Simulation summary

| crystal | symmetry | functional | result |
|---|---|---|---|
| KAgCl₃ | I4/m | HSEsol | computed band gap 0.00 eV |
| Bi₄Co₃MnO₁₂ | P1 | DFT (r2SCAN) | net moment 0.00 μB per atom |
| KLaPdO₃ | C2/m | hybrid DFT (HSE06) | computed band gap 2.17 eV |
| KMnOF₂ | I4/mcm | DFT (r2SCAN) | volume 12.8 Å³ per atom |